First-principles data

β-brass (CuZn), (110)-oriented surface, thickness t = 14.7 Å | PBEsol+D3(BJ) (remark: doubtful: it includes the strain energy of another functional's geometry) | surface energy σ 2.30 J/m2
As₂GaIn₂P (Cm), (010)-oriented surface, thickness t = 6.2 Å | RPBE (remark: doubtful: it includes the strain energy of another functional's geometry) | surface energy σ 0.44 J/m2
hcp Mg (P63/mmc), (0001) surface, 10.3 Å film | PBE (remark: doubtful: it includes the strain energy of another functional's geometry) | surface energy σ 0.51 J/m2; vs lab value: Mg (P63/mmc): mean surface energy = 0.79 J/m²
BCoFe (Fmmm), (110)-oriented surface, thickness t = 7.1 Å | LDA (VWN) (remark: doubtful: it includes the strain energy of another functional's geometry) | surface energy σ 3.27 J/m2
Al₃As₂P (P3m1), (11-20)-oriented surface, thickness t = 4.0 Å | PBE (remark: doubtful: it includes the strain energy of another functional's geometry) | surface energy σ 0.62 J/m2
As₂CsTe₇V (C2), (100)-oriented surface, thickness t = 10.6 Å | PBE | surface energy σ 0.16 J/m2
MgTlY (P-62m), (10-10)-oriented surface, thickness t = 13.1 Å | MACE-MPA-0 (machine-learned potential) | surface energy σ 1.02 J/m2
Cr₇W₆ (R-3m), (10-11)-oriented surface, thickness t = 12.4 Å | PET-OMat-S (machine-learned potential) | surface energy σ 3.22 J/m2
In₂Ir (Fddd), (010)-oriented surface, thickness t = 5.0 Å | PBEsol (remark: doubtful: it includes the strain energy of another functional's geometry) | surface energy σ 1.22 J/m2
Al₃CoNiPt (P4mm), (110)-oriented surface, thickness t = 4.1 Å | PET-OMat-S (machine-learned potential) | surface energy σ 1.66 J/m2
Rh₃W (P6₃/mmc), (0001)-oriented surface, thickness t = 10.8 Å | BLYP (remark: doubtful: it includes the strain energy of another functional's geometry) | surface energy σ 1.66 J/m2
ordered PbS₀.₈Se₀.₂ (Immm), (010)-oriented surface, thickness t = 5.9 Å | revTPSS (remark: doubtful: it includes the strain energy of another functional's geometry) | surface energy σ 0.14 J/m2